First-principles data

compound, symmetry, case, theory, remark, result
rutile SnO2, P42/mnm, "Fe on Sn's site, net spin 4 μB at charge 0 and 5 μB at charge -1", HSE06 + one-dimensional multiphonon theory, "other routes probably dominate; such values missed their lab check badly, and real capture can be far faster", "direct multiphonon-emission cross section for conduction-band electron capture at 300 K, q = 0 1.8e-20 cm²; direct multiphonon-emission cross section for conduction-band electron capture at 150 K, q = 0 1.3e-20 cm²; direct multiphonon-emission cross section for conduction-band electron capture at 450 K, q = 0 2.8e-20 cm²; direct multiphonon rate coefficient for electron capture at T = 300 K into the defect with initial charge q = 0 4.3e-13 cm³/s; apparent activation energy for thermally activated electron capture, from σ_n(T) near 300 K, capture at charge 0 0.03 eV"
crystalline BAs (F-43m) containing 3.12 Se_As impurities per hundred As sites (1.1×10²¹ cm⁻³), -, "periodic array of neutral dopants, at the undoped r2SCAN lattice, no spin-orbit coupling", DFT (r2SCAN), not checked against measurements, Fermi energy measured from the bottom of the conduction band for rigid filling of the undoped host bands with as many electrons 0.301 eV; density of states at the Fermi energy for a rigid-band model of the pristine host with equal electron density 6.7e+21 per eV per cm³